Calculated properties

r2SCAN+D3(BJ)-ATM run on Sr₂AlAsO₆ (space group Fm3̄m), -1% uniaxial deformation along [111] finished: low-frequency dielectric constant = 16.2
DFT-PBEsol run on rubidium radium oxide Rb₂Ra₂O₃ (space group C2/m) (remark: doubtful) finished: low-frequency dielectric constant = 17.7
DFT-PBEsol run on scandium sulfide Sc₂S₃ (space group R3̄c), +1.6% isotropic strain within the (112̄0) plane finished: low-frequency dielectric constant = 24.2
DFT-r2SCAN run on Sc2AlGaN4 (space group C2/m), -1.2% biaxial strain in the (001) plane finished: low-frequency dielectric constant = 34.6